Calculated properties

1. TaPt (space group P4/mmm): BEEF-vdW electronic density of states near the Fermi level (within about 0.2 eV) 0.611 states/eV per atom, average Fermi velocity 5.917 10⁵ m/s, isotropic shear modulus μ (Hill approximation) 111.7 GPa, E_Hill 289.7 GPa, second-order elastic constant C11 436.9 GPa, second-order elastic constant C12 98.48 GPa
2. LiS8 (space group P-1): rVV10 (remark: without LO-TO splitting) ω_max(Γ) 665 cm-1
3. Cs3RbAg2P2 (space group Pm): GGA-PBEsol (remark: doubtful) static dielectric constant 13.1
4. Sc2SnAs (space group R-3m): HSE06 hybrid DFT calculated band gap Eg 0.00 eV
5. La2Pd2SnAs (space group P-6m2), external pressure of 2 GPa: r2SCAN+SOC electronic density of states near the Fermi level (within about 0.2 eV) 0.474 states/eV per atom
6. HfZrO4 (space group P-4m2), 1 + 1 superlattice: DFT-LDA static dielectric constant 42.4; vs experiment: Hf0.5Zr0.5O2 (alloy): static permittivity 61 (10 nm film, 1 kHz, zero bias, oxygen-deficient (0.1 s ozone dose), mixed orthorhombic/tetragonal, small-signal capacitance)
7. Cs2H2FCl3 (space group Fmm2), -1.2% uniaxial deformation along [100]: HSE06 hybrid DFT calculated band gap Eg 6.19 eV
8. YScIn2N4 (space group I4/mmm), external pressure of 8 GPa: r2SCAN meta-GGA (remark: without LO-TO splitting) ω_max(Γ) 529 cm-1
9. SrAl5 (space group F-43m), lattice fixed to that of SrMg5: GGA-PBEsol average distance from each atom to its closest neighbor 3.201 Å, Al-site bond distance averaged over the first neighbor shell 3.277 Å
10. MgPb2S2Se (space group I4/mmm): HSE06 hybrid DFT volume per atom 24.8 Å³/atom
11. SrAgP (space group P63/mmc): PET-OMAD-S (machine-learned potential) mean phonon thermal conductivity κph at a temperature of 300 K 4.298 W/m·K, in-plane (⊥ c) lattice thermal conductivity at 300 K 4.711 W/m·K, κph ∥ c at 300 K 3.471 W/m·K, lattice thermal conductivity (κxx + κyy + κzz)/3 at 300 K with one isotope per element 4.339 W/m·K
12. NaCa2InCl6 (space group R3): r2SCAN meta-GGA lowest zone-centre optic mode frequency (negative when imaginary) 45.53 cm-1, mean high-frequency relative permittivity 2.948, directionally averaged long-wavelength refractive index 1.717, birefringence Δn (ne − no) -0.024
13. SrPdF6 (space group R-3m): r2SCAN meta-GGA (remark: doubtful: two programs disagree under PBEsol) lowest zone-centre optic mode frequency (negative when imaginary) -63.31 cm-1
14. Sc4Zr2Pd5Pt (space group C2/m): r2SCAN meta-GGA volume per atom 18.8 Å³/atom
15. GaBP2 (space group P3m1), +1.5% biaxial strain in the (0001) plane: GGA-PBEsol volume per atom 16.0 Å³/atom
16. YTeF (space group P63mc): r2SCAN meta-GGA (remark: without LO-TO splitting) ω_max(Γ) 293 cm-1
17. Cs2Rb2CdP2 (space group R-3m): optB88-vdW conduction-band effective mass 0.28 m_0
18. ScBiO4 (space group P2/c): r2SCAN meta-GGA static dielectric constant 17.7
19. ordered In0.5Ga0.5Se (space group R3m): GGA-PBEsol electronic density of states near the Fermi level (within about 0.2 eV) 0.285 states/eV per atom, average Fermi velocity 6.594 10⁵ m/s, isotropic shear modulus μ (Hill approximation) 23.73 GPa, E_Hill 62.01 GPa, second-order elastic constant C11 86.24 GPa, second-order elastic constant C12 39.94 GPa
20. LiScAuIn (space group F-43m): SCAN0 calculated band gap Eg 1.14 eV
21. CdPb3S3Se (space group R3m): GGA-PBEsol (remark: doubtful) mean high-frequency relative permittivity 7.809, directionally averaged long-wavelength refractive index 2.795
22. Cs2Na2Mg4SbAs3 (space group I4mm), -3.6% (001) biaxial strain: GGA-PBEsol energy relative to the unstrained structure 14.84 meV/atom, average in-plane normal stress (+ tensile, − compressive) -2.349 GPa
23. Ca4Cd2SbAsBi2 (space group Cm), on the lattice of Ca4Zn2SbAsBi2: PET-MAD-S 1.6 (machine-learned potential) lowest zone-centre optic mode frequency (negative when imaginary) 44.44 cm-1
24. FeNbO4 (space group F222): HSE06 hybrid DFT magnetic moment per atom 0.00 Bohr magnetons per atom